Calculations on a neutral Ge atom on C's site in bare diamond(001)-2×1 (1.01 nm² surface cell) with HSE06-D3(BJ)//r²SCAN+rVV10 (remark: r2SCAN+rVV10 missed its lab check) yield an E_seg(9→4), inter-row site, negative = favourable of -1.85 eV, an energy change on moving the atom from the ninth to the fourth layer, beneath a dimer row of 1.47 eV and an E_seg, 9th → 6th layer (negative if favorable) of -0.09 eV.